DFT results

Q: What does transition-state theory on r2SCAN+rVV10 give for the reaction O-H* + HfCl4 → O-HfCl3* + HCl at a full inhibitor layer of (dimethylamino)dimethyl(octyl)silane (bound by SiMe2(nOct)(NMe2) + H* → SiC10H23* + C2H7N; 2.8 per nm²) on amorphous SiO2 surface with an OH density of 4.1 nm⁻² (1.45 nm² cell, gas at 10 Pa) (remark: not checked against measurements; one patch of a glass that a learned potential made; the slab has a lower form; with estimated vibrations)?
A: The log10 of the net turnover frequency in s⁻¹ at 150 °C, neglecting competing reactions is -18.3, the log10 of the net turnover frequency in s⁻¹ at 250 °C, neglecting competing reactions is -15.0 and the log10 of the net turnover frequency in s⁻¹ at 350 °C, neglecting competing reactions is -12.8.

Q: What does transition-state theory on rev-vdW-DF2//r2SCAN+rVV10 give for the reaction Ru(EtCp)2 → C14H17Ru* + H* (by C-H scission; Ru(EtCp)2 = bis(ethylcyclopentadienyl)ruthenium) at a full inhibitor layer of butyltrihydroxysilane (bound by Si(nBu)(OH)3 → SiC4H11O3* + ½ H2; 5.4 per nm²) on clean (111) facet of Cu (1.48 nm² cell, gas at 10 Pa) (remark: not checked against measurements; a surface atom is drawn up, over an unknown barrier; from a constrained structure, not a true saddle; the final products' energy is unknown; the reference layer relaxed to a lower form; with estimated vibrations)?
A: The log10 of the net turnover frequency in s⁻¹ at 150 °C, neglecting competing reactions is -40.3, the log10 of the net turnover frequency in s⁻¹ at 250 °C, neglecting competing reactions is -32.7 and the log10 of the net turnover frequency in s⁻¹ at 350 °C, neglecting competing reactions is -27.5.

Q: What does transition-state theory on rev-vdW-DF2//r2SCAN+rVV10 give for the reaction Hf(NEtMe)4 → HfC12H32N4(H)* (in which the surface's O-H bond parts, with what it took from the surface in brackets; Hf(NEtMe)4 = tetrakis(ethylmethylamido)hafnium) at a full inhibitor layer of acetylacetone (enol) (bound by Hacac + OH* → C5H7O2* + H2O; 3.3 per nm²), less one molecule per cell, on amorphous HfO2 surface with an OH density of 6.7 nm⁻² (1.19 nm² cell, gas at 10 Pa) (remark: not checked against measurements; a product has no bond to the surface, and might desorb; crowded by its periodic images; one patch of a glass that a learned potential made; the product can fall back, so it assumes a further step that takes 1 s; with estimated vibrations)?
A: The log10 of the net turnover frequency in s⁻¹ at 150 °C, neglecting competing reactions is -23.4, the log10 of the net turnover frequency in s⁻¹ at 250 °C, neglecting competing reactions is -22.5 and the log10 of the net turnover frequency in s⁻¹ at 350 °C, neglecting competing reactions is -21.8.

Q: What does transition-state theory on r2SCAN+rVV10 give for the reaction Zr(NMe2)4 → C8H23N4Zr* + H* (by C-H scission; Zr(NMe2)4 = tetrakis(dimethylamido)zirconium) at a full inhibitor layer of butanethiol (bound by BuSH → C4H9S* + ½ H2; 6.1 per nm²) on clean (110) facet of W (1.48 nm² cell, gas at 10 Pa) (remark: not checked against measurements; from a constrained structure, not a true saddle; the final products' energy is unknown; with estimated vibrations)?
A: The log10 of the net turnover frequency in s⁻¹ at 150 °C, neglecting competing reactions is -82.7, the log10 of the net turnover frequency in s⁻¹ at 250 °C, neglecting competing reactions is -68.2 and the log10 of the net turnover frequency in s⁻¹ at 350 °C, neglecting competing reactions is -58.4.

Task: estimate the transition-state theory on r2SCAN+rVV10 result for the reaction C8H20NSi* → CH2* + C7H18NSi* at a full inhibitor layer of butyl(dimethylamino)dimethylsilane (bound by SiMe2(nBu)(NMe2) → SiC8H20N* + ½ H2; 1.9 per nm²) on clean (0001) facet of Ru (1.57 nm² cell) (remark: this method missed its lab check on layers' densities and losses; faster ways of decomposing weren't searched; the product can fall back, so it assumes a further step that takes 1 s; the products may lie far above their lowest places; with estimated vibrations).
Answer: log10 of the net turnover frequency in s⁻¹ at 150 °C, neglecting competing reactions 5.2, log10 of the net turnover frequency in s⁻¹ at 250 °C, neglecting competing reactions 4.0, log10 of the net turnover frequency in s⁻¹ at 350 °C, neglecting competing reactions 3.3 and log10 of the net turnover frequency in s⁻¹ at 450 °C, neglecting competing reactions 2.7

Q: What does transition-state theory on rev-vdW-DF2//r2SCAN+rVV10 give for the reaction SiH3(NSi2H6) → SiH2(NSi2H6)* + H* at a full inhibitor layer of aniline (bound by aniline → C6H6N* + ½ H2; 4.5 per nm²) on bare TiN(100) (1.78 nm² cell, gas at 10 Pa) (remark: not checked against measurements; assumes that the H is carried off; its electronic state is in doubt; with estimated vibrations)?
A: The log10 of the net turnover frequency in s⁻¹ at 150 °C, neglecting competing reactions is -21.9, the log10 of the net turnover frequency in s⁻¹ at 250 °C, neglecting competing reactions is -18.5 and the log10 of the net turnover frequency in s⁻¹ at 350 °C, neglecting competing reactions is -16.1.